Crystal  Symmetry  Theory  Result
Ca2CrSbO6  No. 11  r2SCAN+U shifted to the HSE06 gap  refractive index at 589 nm (at 34° from a) 2.01; refractive index at 589 nm (at 34° from c) 2.01; refractive index at 589 nm (along b) 2.03
Cu2MgGeTe4  No. 121  r2SCAN+rVV10 shifted to the HSE06 gap  refractive index at 589 nm (across c) 2.85; refractive index at 589 nm (along c) 2.90
CaSnIrO6  No. 163  r2SCAN shifted to the HSE06 gap  refractive index at 589 nm (across c) 3.48; refractive index at 589 nm (along c) 2.71
C11H16Cl2CuN4  No. 2  r2SCAN+rVV10 shifted to the HSE06 gap  refractive index at 589 nm (at 38° from c) 1.64; refractive index at 589 nm (at 46° from b) 1.80; refractive index at 589 nm (at 13° from a) 1.82